First-principles data

TaMoSe2S2 in P-6m2 by HSE06 => theoretical band gap 0.00 eV
Cu2ZrS3 in P21/m by HSE06 => theoretical band gap 1.35 eV
Gd7YO12 in I212121 by HSE06 => theoretical band gap 5.21 eV
NaPu2Te3 in Immm by HSE06 => theoretical band gap 0.00 eV
Li2CuCoF6 in P21/c by r2SCAN+U => theoretical band gap 1.48 eV
La2C2S in C2/c by HSE06 => theoretical band gap 0.00 eV
ordered Sr0.5Ca0.5ZnSn in P-3m1 by HSE06 => theoretical band gap 0.00 eV
WNCl3 in P-1 by HSE06 => theoretical band gap 2.83 eV
K2URuO6 in Fm-3m by HSE06 => theoretical band gap 0.92 eV
C8H6Cl2HgN4 in P2/c by HSE06 => theoretical band gap 3.73 eV
Tl2HgNpI6 in R3 by r2SCAN+rVV10 => theoretical band gap 0.87 eV
Mg3Pt4Sn in I4/mmm by r2SCAN => theoretical band gap 0.00 eV
Sc2ZrRh5Si2 in P4/mbm by r2SCAN => theoretical band gap 0.00 eV
PbIn2PaBr8 in P2/m by HSE06 => theoretical band gap 2.82 eV
CsNa2CuS2 in I4/mmm by HSE06 => theoretical band gap 3.29 eV
Rb3Ag2UCl9 in C2/m by r2SCAN+U => theoretical band gap 0.85 eV